Simulation summary

gaseous GeH(OH)2, name: hydridodihydroxogermanium; binary-encounter-Bethe (BEB) theory on G0W0 levels//ωB97X-D3(BJ) (remark: not checked against measurements); total electron impact ionisation cross-section at 70 eV 7.75 Å²; total electron impact ionisation cross-section at 100 eV 7.66 Å²; total electron impact ionisation cross-section at 200 eV 6.25 Å²; total electron impact ionisation cross-section at 500 eV 3.75 Å²; total electron impact ionisation cross-section at 1000 eV 2.29 Å²
gaseous PtBr, name: platinum monobromide; binary-encounter-Bethe (BEB) theory on G0W0 levels//ωB97X-D3(BJ) (remark: not checked against measurements); total electron impact ionisation cross-section at 70 eV 12.1 Å²; total electron impact ionisation cross-section at 100 eV 11.5 Å²; total electron impact ionisation cross-section at 200 eV 8.96 Å²; total electron impact ionisation cross-section at 500 eV 5.22 Å²; total electron impact ionisation cross-section at 1000 eV 3.15 Å²
gaseous MnCl(CO)5, name: pentacarbonylchloromanganese; binary-encounter-Bethe (BEB) theory on G0W0 levels//ωB97X-D3(BJ) (remark: not checked against measurements); total electron impact ionisation cross-section at 70 eV 21.2 Å²; total electron impact ionisation cross-section at 100 eV 21.7 Å²; total electron impact ionisation cross-section at 200 eV 18.7 Å²; total electron impact ionisation cross-section at 500 eV 11.7 Å²; total electron impact ionisation cross-section at 1000 eV 7.31 Å²
gaseous SnPhCl3, name: trichloro(phenyl)tin; binary-encounter-Bethe (BEB) theory on G0W0 levels//ωB97X-D3(BJ) (remark: not checked against measurements); total electron impact ionisation cross-section at 70 eV 27.0 Å²; total electron impact ionisation cross-section at 100 eV 25.8 Å²; total electron impact ionisation cross-section at 200 eV 20.0 Å²; total electron impact ionisation cross-section at 500 eV 11.5 Å²; total electron impact ionisation cross-section at 1000 eV 6.88 Å²
gaseous CrH2, name: chromium dihydride; binary-encounter-Bethe (BEB) theory on G0W0 levels//ωB97X-D3(BJ) (remark: not checked against measurements); total electron impact ionisation cross-section at 70 eV 5.48 Å²; total electron impact ionisation cross-section at 100 eV 5.37 Å²; total electron impact ionisation cross-section at 200 eV 4.45 Å²; total electron impact ionisation cross-section at 500 eV 2.77 Å²; total electron impact ionisation cross-section at 1000 eV 1.73 Å²
gaseous SbCl3(thf), name: trichloro(tetrahydrofuran)antimony; binary-encounter-Bethe (BEB) theory on Hartree-Fock orbitals with an ωB97M-V threshold (remark: not checked against measurements); total electron impact ionisation cross-section at 70 eV 23.9 Å²; total electron impact ionisation cross-section at 100 eV 23.2 Å²; total electron impact ionisation cross-section at 200 eV 18.3 Å²; total electron impact ionisation cross-section at 500 eV 10.6 Å²; total electron impact ionisation cross-section at 1000 eV 6.42 Å²
gaseous RuCl4, name: ruthenium tetrachloride; binary-encounter-Bethe (BEB) theory on G0W0 levels//ωB97X-D3(BJ) (remark: not checked against measurements; a ground state's spin is unsure); total electron impact ionisation cross-section at 70 eV 18.7 Å²; total electron impact ionisation cross-section at 100 eV 18.1 Å²; total electron impact ionisation cross-section at 200 eV 14.2 Å²; total electron impact ionisation cross-section at 500 eV 8.25 Å²; total electron impact ionisation cross-section at 1000 eV 4.98 Å²
gaseous IrOI, name: iodooxoiridium; binary-encounter-Bethe (BEB) theory on G0W0 levels//ωB97X-D3(BJ) (remark: not checked against measurements; a ground state's spin is unsure; spin-contaminated); total electron impact ionisation cross-section at 70 eV 12.7 Å²; total electron impact ionisation cross-section at 100 eV 12.2 Å²; total electron impact ionisation cross-section at 200 eV 9.65 Å²; total electron impact ionisation cross-section at 500 eV 5.67 Å²; total electron impact ionisation cross-section at 1000 eV 3.44 Å²
gaseous SiMe3(NHtBu), name: (tert-butylamino)trimethylsilane; binary-encounter-Bethe (BEB) theory on G0W0 levels//ωB97X-D3(BJ) (remark: not checked against measurements); total electron impact ionisation cross-section at 70 eV 27.6 Å²; total electron impact ionisation cross-section at 100 eV 26.6 Å²; total electron impact ionisation cross-section at 200 eV 20.7 Å²; total electron impact ionisation cross-section at 500 eV 12.0 Å²; total electron impact ionisation cross-section at 1000 eV 7.21 Å²
gaseous PtBr(CO), name: bromo(carbonyl)platinum; binary-encounter-Bethe (BEB) theory on G0W0 levels//ωB97X-D3(BJ) (remark: not checked against measurements); total electron impact ionisation cross-section at 70 eV 13.8 Å²; total electron impact ionisation cross-section at 100 eV 13.4 Å²; total electron impact ionisation cross-section at 200 eV 10.7 Å²; total electron impact ionisation cross-section at 500 eV 6.35 Å²; total electron impact ionisation cross-section at 1000 eV 3.87 Å²
gaseous SnMe3(OMe), name: methoxotrimethyltin; binary-encounter-Bethe (BEB) theory on G0W0 levels//ωB97X-D3(BJ) (remark: not checked against measurements); total electron impact ionisation cross-section at 70 eV 18.7 Å²; total electron impact ionisation cross-section at 100 eV 18.1 Å²; total electron impact ionisation cross-section at 200 eV 14.2 Å²; total electron impact ionisation cross-section at 500 eV 8.21 Å²; total electron impact ionisation cross-section at 1000 eV 4.95 Å²
gaseous Mo(CO)2(PF3), name: dicarbonyl(trifluorophosphine)molybdenum; binary-encounter-Bethe (BEB) theory on G0W0 levels//ωB97X-D3(BJ) (remark: not checked against measurements); total electron impact ionisation cross-section at 70 eV 18.4 Å²; total electron impact ionisation cross-section at 100 eV 18.6 Å²; total electron impact ionisation cross-section at 200 eV 15.8 Å²; total electron impact ionisation cross-section at 500 eV 9.86 Å²; total electron impact ionisation cross-section at 1000 eV 6.13 Å²